Computed values

1. W-containing Σ7 (0001) CSL twist boundary in hcp Ru, with 0.75 solute atoms per square nanometre: RPBE (remark: the same calculation in r2SCAN missed its lab check) lowest segregation energy E_seg,min with respect to the most stable solute site in bulk Ru (negative if bound) -0.15 eV
2. Na–Y pair (neutral atoms, isolated), head-on approach along the lowest potential curve found, at the stated c.m. energy: scalar-relativistic PBE0 (remark: not checked against measurements) minimum internuclear distance at a collision energy of 1000 eV 0.4805 Å, minimum internuclear distance at a collision energy of 3000 eV 0.3133 Å
3. fluorinated α-Al2O3(1-102), with 8.2 terminal F and 8.2 bridging F per nm², band of the Al-F stretch of F bonded to Al (mixed with the motion of the slab's own bonds; the higher in wavenumber of 2 such; one mode per cell), A_cell = 1.2 nm²: rev-vdW-DF2 (remark: not checked against measurements) out-of-plane IR intensity per cell 550 km/mol
4. gaseous Sb(OEt), name: ethoxoantimony: ωB97X-D3(BJ) ZPE correction 1.904 eV
5. alpha-quartz SiO2 in P3_221, No. 154, Ir-on-Si substitution (Ir_Si), charge 0, spin 3/2, about C1 symmetry, nucleus: Ir with 4 O at 1.84 to 1.86 Å, part of the defect and with the most spin: DFT-HSE06 (remark: transition-metal guests' couplings missed their lab check; the orbital term is left out, and may be large; the isotropic part lacks core polarization; in a test radical the isotropic part was over 25% off the all-electron value) axial ¹⁹³Ir hyperfine coupling b (A∥ = a + 2b) -2.50 MHz
6. quartz-type GeO2, missing O atom (V_O), most stable geometry for each charge state: DFT-HSE06 (remark: not checked against measurements) relaxation volume ΔV_rel of the 0 charge state -10.4 Å3, dE_f/dε for biaxial strain in the (001) plane, tension positive, q = 0 26 meV/%, lowest slope of formation energy vs. tensile strain among defect orientations, uniaxial stress along [100], charge 0 2 meV/%, highest slope of formation energy vs. tensile strain among defect orientations, uniaxial stress along [100], charge 0 22 meV/%
7. amorphous HfO2 surface bearing 6.7 OH groups per nm², dimethylbis(methylcyclopentadienyl)hafnium adsorbed on a full inhibitor layer of aniline (bound by aniline + OH* → C6H6N* + H2O; 4.2 per nm²), at a gas pressure of 10 Pa, in a 1.19 nm² simulation cell: transition-state theory on r²SCAN+rVV10 (remark: not checked against measurements; crowded by its periodic images; one patch of a glass that a learned potential made; with estimated vibrations) log₁₀ of the equilibrium fractional surface coverage of the undissociated molecule at 250 °C, reactions excluded -8.5
8. Ir in Fm-3m, free-standing 0.39 nm thick (100) film, 2 atomic layers, 300 K, current along [001]: DFT-r2SCAN (remark: not checked against measurements; the relaxation wasn't fully converged; magnetic here, unlike the bulk, perhaps spuriously; functionals differ widely on its moments) ballistic Landauer conductance per unit width at μ − EF = -0.2 eV 10.6 G₀/nm, ballistic Landauer conductance per unit width at μ − EF = -0.1 eV 10.8 G₀/nm, ballistic Landauer conductance per unit width at μ − EF = +0.1 eV 10.1 G₀/nm, ballistic Landauer conductance per unit width at μ − EF = +0.2 eV 9.67 G₀/nm
9. AlHF2* → AlF2* + H* on Mo(110): rev-vdW-DF2 (remark: this method puts whole depositions too far uphill; a bond is so stretched that an adsorbate may be little more than its pieces) reaction energy at infinite separation of the adsorbed species -0.01 eV
10. bare TiN(100) slab, reaction [C6H6N]* + SiH2I2 → I* + [C6H6N]SiH2I* at a full inhibitor layer of aniline (bound by aniline → C6H6N* + ½ H2; 4.5 per nm²), less one molecule per cell,, slab cell with a surface area of 1.78 nm²: r²SCAN+rVV10 (remark: not checked against measurements; a product has no bond to the surface, and might desorb; other bonds change too) reaction energy with the products still adsorbed, referenced to the separated reactants -0.45 eV
11. hydroxylated m-ZrO2(-111) with 4.5 bridging OH/nm², band of the O-H stretch of weakly hydrogen-bonded OH bonded to two Zr (one mode per cell) at the reacting site after the step O-H* + MoO2Cl2 → O-MoO2Cl* + HCl, A_cell = 1.3 nm²: r²SCAN+rVV10 (remark: such values missed their lab check in r2SCAN+rVV10; the product may have lower forms; rough for a hydrogen-bonded group) anharmonic vibrational frequency in the Morse approximation 3485 1/cm
12. the aqueous cleavage of the Sn-O bond of Sn(CH3)(OH)2-OSn(OH)2CH3 (a cluster model of a tin-oxo resist) by oxalic acid, 3 further explicit waters, etchant at 1 mol/L, a path on which the metal first binds the new group: ωB97M-V/SMD//B3LYP-D4 (remark: this method missed its lab check; no saddle was found, so a constrained structure stands in for it; includes the metal's uptake of water; the metal may hold too few waters; forms with a further bridge, which can be much lower, were left out) electronic energy of transition state 1 (tin–oxygen bond formation) referenced to the infinitely separated reactants -68.7 kJ/mol